DFT results

Within r2SCAN on HSE06 geometries, Al on Ga's site next to Cd on Ga's site in wurtzite GaN [P63mc] (charge 0, spin 1/2, about Cs symmetry, nucleus: Ga with 4 N at 1.93 to 1.95 Å, 1.94 Å from the atom with the most spin, mean of 2 alike) is found to have a quadrupole coupling eQVzz/h of ⁶⁹Ga of 8.64 MHz and a net spin on the atom (in its Voronoi cell) of -0.004 electrons.
Within HSE, Mn on Ga's site in beta-Ga2O3 [C2/m] (charge -1, spin 5/2, on the Ga site with 6 O at a mean 2.00 Å, about Cs symmetry, nucleus: Ga with 4 O at 1.84 Å, 3.49 Å from the atom with the most spin, mean of 2 alike) is found to have a quadrupole coupling eQVzz/h of ⁶⁹Ga of -15.5 MHz, a field-gradient asymmetry η of 0.75, a net spin on the atom (in its Voronoi cell) of 0.002 electrons, a net s spin on the atom (in its PAW sphere) of 0.001 electrons and a net p spin on the atom (in its PAW sphere) of 0.001 electrons.